First-principles data

The initial uptake of bis(hexafluoroacetylacetonato)copper with no inhibitor on clean copper (111) versus OH-terminated amorphous SiO₂ (4.1 OH/nm²) (p_precursor = 10 Pa) was studied in transition-state theory on optB88-vdW//r2SCAN+rVV10 (no better than guessing on published processes) (remark: r2SCAN+rVV10 missed its lab check on sticking probabilities; first steps on ideal surfaces, not a film's selectivity; one patch of a glass that a learned potential made; the slab has a lower form; this approach missed its lab check on selectivity; uptake on Cu(111) may be too high), where its base-10 logarithm of the uptake rate on Cu(111) relative to SiO₂ at 250 °C equals 1.2.